Computed values

Task: estimate the HSE06 hybrid DFT result for Zn2AsI (I-42d).
Answer: theoretical minimum direct band gap 2.30 eV

Q: What does r2SCANh give for CsAs3O4Cl2 (P1)?
A: The theoretical minimum direct band gap is 4.55 eV and the mass per unit volume is 3.27 g/cm3.

Q: What does r2SCAN meta-GGA give for BeCO3 (Ama2)?
A: The theoretical minimum direct band gap is 6.76 eV.

Task: estimate the HSE06 hybrid DFT result for SrBeF4 (I41/amd).
Answer: theoretical minimum direct band gap 9.86 eV

Q: What does HSE06 hybrid DFT give for K2Ta3Cl9 (C2/m)?
A: The theoretical minimum direct band gap is 1.92 eV.

Task: estimate the r2SCAN meta-GGA result for GaVO3 (R-3).
Answer: theoretical minimum direct band gap 0.33 eV

Q: What does r2SCAN meta-GGA give for Ba3BiGaO3 (P6_3/m)?
A: The theoretical minimum direct band gap is 1.45 eV.

Q: What does HSE06 hybrid DFT give for Cu2Zn2Al4Te9 (C2)?
A: The theoretical minimum direct band gap is 2.43 eV.

Q: What does r2SCAN meta-GGA give for K2OsI6 (P2_1/c)?
A: The theoretical minimum direct band gap is 0.37 eV.

Task: estimate the HSE06 hybrid DFT result for CsHgScTe3 (Cmcm).
Answer: theoretical minimum direct band gap 1.51 eV

Task: estimate the HSE06 hybrid DFT result for W3Se2Br12 (C2/m).
Answer: theoretical minimum direct band gap 1.35 eV

Q: What does r2SCAN meta-GGA give for CsFeF4 (I4_1/a)?
A: The theoretical minimum direct band gap is 3.53 eV.

Q: What does HSE06 hybrid DFT give for K2AgAs (Cmcm)?
A: The theoretical minimum direct band gap is 1.98 eV.

Task: estimate the r2SCANh result for Lu3Hf4Nb3O20 (P-1).
Answer: theoretical minimum direct band gap 5.04 eV and E_compound − E_competing phases 23 meV atom⁻¹

Task: estimate the HSE06 hybrid DFT result for Ba2CdWO6 (C2/m).
Answer: theoretical minimum direct band gap 4.84 eV, theoretical fundamental gap including spin–orbit effects 4.58 eV, mass per unit volume 7.61 g/cm3 and E_compound − E_competing phases -29 meV atom⁻¹

Task: estimate the HSE06 hybrid DFT result for Cs4AuTlSn3 (Cc).
Answer: theoretical minimum direct band gap 0.85 eV